Calculated properties

MACE-MPA-0 (machine-learned potential) gives AlCo5In2 in I4/mmm, no. 139 a ΔEf of 0.07 eV atom⁻¹.

HSE06 hybrid DFT predicts that ordered Sr2AuAs0.5P0.5 in P2/m, no. 10 has a calculated energy gap of 0.81 eV.

MACE-MPA-0 (machine-learned potential) predicts that Sr2AgGa in Fm-3m has an incompressibility of 27 GPa.

DFT (PBEsol) gives BaIn2Mg2 in I4/mmm, no. 139 (lattice fixed to that of BaMg2Au2) a minimum optical phonon frequency ω_min at the Γ point (imaginary modes negative) of 87.08 cm^-1.